Computed values

Task: estimate the DFT (r2SCAN) result for PdPtAu$_{4}$ in Amm2, No. 38.
Answer: states at Fermi level with spin-orbit coupling 0.34 per eV per atom

Q: What does DFT (r2SCAN) give for Sm$_{5}$Nb$_{2}$O$_{12}$ in C2/m, No. 12?
A: The formation energy is -3.53 eV/atom.

Task: estimate the r2SCAN+rVV10 result for Ba$_{2}$LaS$_{3}$ in P$\bar{3}$m1, No. 164.
Answer: resistivity times mean free path along worst axis 111 ×10⁻¹⁶ Ω m²

Q: What does r2SCAN+rVV10 give for KAgMgCl4 in P21/m?
A: The volume is 25.5 Å³/atom.

Q: What does r2SCAN+rVV10 give for Ga$_{2}$GeTe in I$\bar{4}$2d, No. 122?
A: The hole mass (in the ab plane) is 0.29 m_e and the hole mass (along c) is 0.36 m_e.

Q: What does r2SCAN+U shifted to the HSE06 gap give for TlHg2UCl6 in Fm-3m?
A: The direct absorption at 589 nm is 1.4 per μm and the efficiency of an ideal solar cell 0.5 μm thick by direct absorption is 14.0 %.

Q: What does DFT (r2SCAN) give for Ge$_{2}$O$_{3}$F$_{2}$ in P$\bar{1}$, No. 2?
A: The mean electron effective mass is 0.36 m_e.

Q: What does DFT (r2SCAN) give for Sc$_{3}$Mg$_{4}$Pd$_{4}$ in Immm, No. 71?
A: The mean Bader charge (Sc) is 1.52 e, the mean Bader charge (Mg) is 1.40 e and the mean Bader charge (Pd) is -2.54 e.

Q: What does DFT (r2SCAN) give for Li$_{2}$AgP$_{2}$O$_{7}$ in C2/c, No. 15?
A: The mean electron effective mass is 21.00 m_e.

Task: estimate the r2SCAN+rVV10 result for Sn2GeSe3 in Immm.
Answer: formation energy -0.33 eV/atom

Q: What does DFT (r2SCAN) give for CaMg$_{15}$In$_{4}$ in P4/mmm, No. 123?
A: The mean Bader charge (Ca) is 1.16 e, the mean Bader charge (Mg) is 0.81 e and the mean Bader charge (In) is -3.32 e.

Task: estimate the DFT (r2SCAN) result for Nd$_{2}$MgPtO$_{6}$ in P2$_{1}$/c, No. 14.
Answer: mean Bader basin volume (Nd) 15.8 Å³, mean Bader basin volume (Mg) 4.4 Å³, mean Bader basin volume (Pt) 12.0 Å³ and mean Bader basin volume (O) 12.3 Å³

Task: estimate the DFT (r2SCAN) result for K$_{6}$NpO$_{6}$ in R$\bar{3}$, No. 148.
Answer: formation energy -2.13 eV/atom

Q: What does DFT (r2SCAN) give for LaYNiRh in Amm2, No. 38?
A: The nearest neighbours (Ni–Rh) is 2.71 Å, the nearest neighbours (Y–Rh) is 2.91 Å and the nearest neighbours (La–Ni) is 2.94 Å.

Q: What does r2SCAN+rVV10 give for K$_{2}$NaLuP$_{2}$ in Ibam, No. 72?
A: The field gradient Vzz (P) is 2.93 ×10²¹ V/m² and the field gradient's asymmetry (P) is 0.16.

Task: estimate the DFT (r2SCAN) result for Pd$_{3}$Sn$_{2}$Te$_{2}$ in P2$_{1}$/c, No. 14.
Answer: nearest neighbours (Pd–Sn) 2.63 Å and nearest neighbours (Pd–Te) 2.70 Å

Task: estimate the DFT (r2SCAN) result for Ba$_{3}$ScNb$_{2}$O$_{9}$ in P$\bar{3}$m1, No. 164.
Answer: electrons per atom (filled shells, Ba 5p) 5.9, band centre from the Fermi level (filled shells, Ba 5p) -13.75 eV, electrons per atom (filled shells, Sc 3d) 1.3, band centre from the Fermi level (filled shells, Sc 3d) -5.44 eV, electrons per atom (filled shells, Nb 4d) 2.7 and band centre from the Fermi level (filled shells, Nb 4d) -6.12 eV

Task: estimate the DFT (r2SCAN) result for TiRuIrGa in F$\bar{4}$3m, No. 216.
Answer: nearest neighbours (Ru–Ga) 2.63 Å, nearest neighbours (Ti–Ir) 2.63 Å and nearest neighbours (Ti–Ru) 2.63 Å

Task: estimate the r2SCAN+rVV10 result for HgBeTe2 in P-4m2.
Answer: bulk modulus 51 GPa

Q: What does r2SCAN+U give for AgNi$_{2}$Cl$_{6}$ in P$\bar{3}$1m, No. 162?
A: The volume is 20.6 Å³/atom.

Q: What does DFT (r2SCAN) give for Na$_{4}$PuO$_{4}$ in C2/m, No. 12?
A: The sizes of spin moments (with spin-orbit coupling, Pu) is 3.34 μB.

Q: What does DFT (r2SCAN) give for A15 Zr3Au in Pm-3n?
A: The formation energy is -0.38 eV/atom.

Q: What does DFT (r2SCAN) give for W$_{2}$CrAl in Immm, No. 71?
A: The interband ε2 (0.5 eV) is 36, the interband ε2 (0.75 eV) is 31, the interband ε2 (1 eV) is 29, the interband ε2 (1.25 eV) is 30, the interband ε2 (1.5 eV) is 31 and the interband ε2 (2 eV) is 31.

Task: estimate the DFT (r2SCAN) result for Ni$_{5}$GaP$_{2}$ in Immm, No. 71.
Answer: mean Bader basin volume (Ni) 10.8 Å³, mean Bader basin volume (Ga) 13.0 Å³ and mean Bader basin volume (P) 13.5 Å³